DFT results

With MACE-MPA-0+D3(BJ) (machine-learned potential), we obtain for a neutral O vacancy in Ba2UZnO6 (Fm-3m) (40-atom cell, from the pure elements) a formation energy E_f of 4.12 eV.